DFT results

crystal & case & method & result \\
\hline
pyridine adsorbed on Si(100)-(2×1), with one H on each dimer atom & molecularly adsorbed at 0.85 per nm² & r2SCAN+rVV10 & shortest nonbonded distance from adsorbate N to surface Si 3.52 Å \\
NH₃ on α-cristobalite SiO₂(101) with 4.9 Cl/nm² & molecularly adsorbed at 0.61 per nm² & r2SCAN+rVV10 & shortest nonbonded distance from adsorbate N to surface Si 3.31 Å; largest change in N-H bond length on adsorption 0.001 Å \\